First-principles data

Calculations on a (001) slab of CaBiO$_{2}$F (#11) (Bi termination above O, from the bulk band edges) with r2SCAN yield an EA of 1.75 eV. With r2SCAN+U, we obtain for a (0001) slab of NiSb$_{3}$(PO$_{4}$)$_{6}$ (#146) (Sb termination above 3 O, from the bulk band edges) an EA of 6.72 eV.